First-principles data

Crystal; Symmetry; Case; Functional; Result
ZrMoN₂; R3̄m, rhombohedral; +1.8% shear strain between [11-20] and [0001]; DFT-PBE; "mean NN distance 2.211 angstrom; min. N–1NN distance 2.207 angstrom; distance from N to its farthest first-shell neighbor 2.253 angstrom"
NaCuHfSe₃; Pnma, orthorhombic; +3.6% uniaxial strain along [001], other dimensions held; DFT-PBEsol; "mean NN distance 2.603 angstrom; min. Se–1NN distance 2.427 angstrom; distance from Se to its farthest first-shell neighbor 3.009 angstrom"
ordered HfSTe₀.₅Se₀.₅; P3m1, trigonal; +2.4% biaxial strain in the (0001) plane, other dimensions held; PBE+D3(BJ); "mean NN distance 2.631 angstrom; min. Se–1NN distance 2.694 angstrom; distance from Se to its farthest first-shell neighbor 2.698 angstrom"
WReS₄; P6̄m2, hexagonal; on the lattice of WReSe4; rev-vdW-DF2; "mean NN distance 2.424 angstrom; mean distance between the sulfur site and the 3 closest atoms 2.424 angstrom"
LaAg₂; Imma, orthorhombic; on the lattice of LaZn2; DFT (r2SCAN); "mean NN distance 2.811 angstrom; mean distance between the silver site and the 4 closest atoms 2.701 angstrom"
Ba₃ZrHf₂O₉; P3̄m1, trigonal; on the lattice of Ba3ZrTi2O9; DFT-PBEsol; "mean NN distance 2.189 angstrom; mean distance between the hafnium site and the 6 closest atoms 2.019 angstrom"
Fe₅Pd; P3̄m1, trigonal; on the lattice of Fe5Ni; DFT-PBE; "mean NN distance 2.504 angstrom; mean distance between the palladium site and the 12 closest atoms 2.604 angstrom"
platinum dioxide; -; sheet, +0.8% biaxial strain in its plane; DFT-PBEsol; "mean NN distance 2.034 angstrom; vertical distance between the top and bottom atoms 1.838 angstrom; min. Pt–1NN distance 2.034 angstrom; distance from Pt to its farthest first-shell neighbor 2.034 angstrom"
CdGa2S4; Fd-3m; +2.4% uniaxial strain along [001], other dimensions held; DFT (r2SCAN); "mean NN distance 2.484 angstrom; min. S–1NN distance 2.478 angstrom; distance from S to its farthest first-shell neighbor 2.524 angstrom"
ordered W₀.₅Mo₀.₅; Cmme, orthorhombic; +1.5% biaxial strain in the (001) plane, other dimensions held; DFT-PBEsol; "mean NN distance 2.729 angstrom; min. W–1NN distance 2.733 angstrom; distance from W to its farthest first-shell neighbor 2.760 angstrom"
ordered InGa₀.₅Al₀.₅Se₃; R3, rhombohedral; -1.5% uniaxial strain along [11-20], other dimensions held; DFT-PBE; "mean NN distance 2.590 angstrom; min. In–1NN distance 2.680 angstrom; distance from In to its farthest first-shell neighbor 2.927 angstrom"
cadmium chloride; -; sheet, +1% biaxial strain in its plane; DFT-PBEsol; "mean NN distance 2.634 angstrom; vertical distance between the top and bottom atoms 2.818 angstrom; min. Cl–1NN distance 2.634 angstrom; distance from Cl to its farthest first-shell neighbor 2.634 angstrom"
ordered W₀.₂₅Mo₀.₇₅O₃; Pm, monoclinic; +2.4% uniaxial strain along [100], other dimensions held; rev-vdW-DF2; "mean NN distance 1.777 angstrom; min. W–1NN distance 1.712 angstrom; distance from W to its farthest first-shell neighbor 2.175 angstrom"
RuCo₂Cu; Cm, monoclinic; +3% biaxial strain in the (100) plane, other dimensions held; DFT-PBE; "mean NN distance 2.546 angstrom; min. Cu–1NN distance 2.586 angstrom"
AgBiSeTe; R3m, rhombohedral; +2.4% biaxial strain in the (11-20) plane, other dimensions held; DFT-PBEsol; "mean NN distance 2.791 angstrom; min. Te–1NN distance 2.835 angstrom; distance from Te to its farthest first-shell neighbor 2.848 angstrom"
InAgSe; P4/mmm; on the lattice of InNaSe; DFT-PBE; "mean NN distance 2.822 angstrom; mean distance between the silver site and the 4 closest atoms 2.931 angstrom"